DFT results

Calculations on a sheet of Hf2SeSTe2 with GGA-PBE (remark: doubtful) yield an electron work function of 4.7 eV.